Simulation summary

Q: What does DFT (PBEsol) give for InGaAsSb (I212121)?
A: The lowest Γ-point phonon frequency excluding acoustic modes (imaginary reported as negative) is 47.78 cm-1, the average lattice thermal conductivity at 300 K is 9.658 W/mK and the average lattice thermal conductivity of the isotopically pure crystal at 300 K is 9.706 W/mK.

Q: What does DFT (PBEsol) give for CsRbLa₂O₄ (P6̄m2, #187) (+3% biaxial strain in (0001), no Poisson relaxation)?
A: The lowest Γ-point phonon frequency excluding acoustic modes (imaginary reported as negative) is 30.12 cm-1, the one-third of the trace of the high-frequency dielectric tensor is 4.021, the orientationally averaged refractive index in the long-wavelength limit is 2.005 and the signed birefringence (nε − nω) is -0.136.

Q: What does PET-OMAD-S+D3(BJ) (machine-learned potential) give for W₂MoS₃Se₃ (Cm, #8)?
A: The lowest Γ-point phonon frequency excluding acoustic modes (imaginary reported as negative) is 101.0 cm-1.

Q: What does DFT (PBEsol) give for rock-salt InP ((110)-plane biaxial strain: -1%)?
A: The lowest Γ-point phonon frequency excluding acoustic modes (imaginary reported as negative) is 171.2 cm-1.

Task: estimate the MACE-MPA-0 (machine-learned potential) result for Sc₃In₂AgSe₈ (R3m, #160).
Answer: lowest Γ-point phonon frequency excluding acoustic modes (imaginary reported as negative) 36.11 cm-1

Task: estimate the PBEsol+U result for ZnB2O4 (C2/c).
Answer: lowest Γ-point phonon frequency excluding acoustic modes (imaginary reported as negative) 135.8 cm-1

Q: What does DFT (PBEsol) give for Ga₂SeS (R3m, #160)?
A: The lowest Γ-point phonon frequency excluding acoustic modes (imaginary reported as negative) is 54.87 cm-1.

Q: What does DFT (PBEsol) give for HfTiMoNi (P4mm)?
A: The lowest Γ-point phonon frequency excluding acoustic modes (imaginary reported as negative) is 95.73 cm-1, the ab-plane electron-phonon resistivity at 300 K is 24.16 uOhm cm, the phonon-limited resistivity along the c axis at 300 K is 31.05 uOhm cm, the electron-phonon coupling strength λ is 0.490 and the 300 K electron mean free path is 4.420 nm.

Q: What does SevenNet-0 (machine-learned potential) give for LaNiAgGa (R3m, #160)?
A: The lowest Γ-point phonon frequency excluding acoustic modes (imaginary reported as negative) is 76.16 cm-1.

Task: estimate the r2SCAN meta-GGA result for MgRhNiIn (F4̄3m, #216).
Answer: lowest Γ-point phonon frequency excluding acoustic modes (imaginary reported as negative) 149.4 cm-1

Task: estimate the HSE06 hybrid DFT result for Mg₂Hg₃S₄Se (R3m, #160).
Answer: lowest Γ-point phonon frequency excluding acoustic modes (imaginary reported as negative) 20.57 cm-1

Task: estimate the DFT (PBEsol) result for KCuSe (Cmcm, #63) (same cell size and shape as KCuS).
Answer: lowest Γ-point phonon frequency excluding acoustic modes (imaginary reported as negative) 25.19 cm-1, one-third of the trace of the high-frequency dielectric tensor 4.388 and orientationally averaged refractive index in the long-wavelength limit 2.095

Task: estimate the GFN1-xTB (tight binding) result for Ru.
Answer: lowest Γ-point phonon frequency excluding acoustic modes (imaginary reported as negative) 157.3 cm-1

Q: What does DFT (PBEsol) give for TaW₂CN₂ (Cm, #8)?
A: The lowest Γ-point phonon frequency excluding acoustic modes (imaginary reported as negative) is 166.5 cm-1, the electron-phonon coupling strength λ is 0.442 and the 300 K electron mean free path is 7.398 nm.

Task: estimate the r2SCAN+D3(BJ) result for SnTeSe₄ (C2/m, #12).
Answer: lowest Γ-point phonon frequency excluding acoustic modes (imaginary reported as negative) 54.40 cm-1

Task: estimate the r2SCAN+D3(BJ)-ATM result for Ga3InN4 (R3m).
Answer: lowest Γ-point phonon frequency excluding acoustic modes (imaginary reported as negative) 75.71 cm-1

Task: estimate the r2SCAN meta-GGA result for SiGe₁₃ (I4̄m2, #119).
Answer: lowest Γ-point phonon frequency excluding acoustic modes (imaginary reported as negative) 52.85 cm-1, average lattice thermal conductivity at 300 K 39.18 W/mK, lattice thermal conductivity perpendicular to the c axis at 300 K 45.30 W/mK and average lattice thermal conductivity of the isotopically pure crystal at 300 K 43.94 W/mK

Q: What does r2SCAN meta-GGA give for D022 NbGa₃ (+0.8% strain applied along the [001] axis)?
A: The lowest Γ-point phonon frequency excluding acoustic modes (imaginary reported as negative) is 82.13 cm-1.

Task: estimate the DFT (PBEsol) result for Ba2Sc2O5 (P4/mmm).
Answer: lowest Γ-point phonon frequency excluding acoustic modes (imaginary reported as negative) 68.13 cm-1, one-third of the trace of the high-frequency dielectric tensor 4.564 and orientationally averaged refractive index in the long-wavelength limit 2.136

Task: estimate the HSE06 hybrid DFT result for Sc₃Zn₂Ga (P3̄m1, #164) ((0001)-plane biaxial strain: +0.8%).
Answer: lowest Γ-point phonon frequency excluding acoustic modes (imaginary reported as negative) 105.9 cm-1

Task: estimate the HSE06 hybrid DFT result for Sr₂LaTaO₆ (R3̄, #148).
Answer: lowest Γ-point phonon frequency excluding acoustic modes (imaginary reported as negative) 72.57 cm-1

Task: estimate the PET-MAD-S 1.6 (machine-learned potential) result for MoAs₂ (C2/m, #12) (+1.6% biaxial strain in (001), no Poisson relaxation).
Answer: lowest Γ-point phonon frequency excluding acoustic modes (imaginary reported as negative) 136.0 cm-1

Task: estimate the DFT (PBEsol) result for Pb₅S₂Se₂Te (R3m, #160).
Answer: lowest Γ-point phonon frequency excluding acoustic modes (imaginary reported as negative) 31.00 cm-1

Q: What does BEEF-vdW give for RbCd₄P₂As (R3̄m, #166) ((0001)-plane biaxial strain: +0.5%)?
A: The lowest Γ-point phonon frequency excluding acoustic modes (imaginary reported as negative) is 33.64 cm-1.